Computed values

1. alpha-aluminium oxide, substitutional Zn on the Al site complexed with substitutional Ga on the Al site, charge 0, spin 1/2, about C1 symmetry, nucleus: Zn with 5 O at 1.91 to 2.16 Å, part of the defect, 2.26 Å from the atom with the most spin: PBEsol on HSE06 geometries (remark: HSE06, which gave the structure, may spread the hole too far) quadrupole coupling constant of ⁶⁷Zn 27.4 MHz, N↑ − N↓ in the atom's Voronoi cell 0.097 electrons